* a-InGaZnO4 (cooling rate 3 K/ps), O atom (bonded to 1 In and 2 Ga; 2.71 Å from the defect) at interstitial H (charge -1; as H on metal; nearest metals In at 1.8 Å, Ga at 2.1 Å, Ga at 2.6 Å, Ga at 2.8 Å and Ga at 2.8 Å): LAK on r2SCAN geometries (remark: such values missed their lab check; a learned potential made the glass; usually not the lowest form at this charge; includes a lasting rearrangement of the glass) oxygen-17 quadrupolar coupling C_Q 4.99 MHz